Computed values

According to GGA-PBEsol, a neutral missing Mn atom (v_Mn) in ilmenite-type MnNaCl3 (30-site supercell) (remark: doubtful) has a calculated widest DOS gap near the Fermi level EF of 0.988 eV. At the GGA-PBEsol level, a Cd dopant on an Au site (Cd_Au) in orthorhombic AuK2Sb (space group Cmcm) (1 out of 8) shows a calculated widest DOS gap near the Fermi level EF of 0.748 eV and a calculated energy gap between occupied and unoccupied states of 0.000 eV.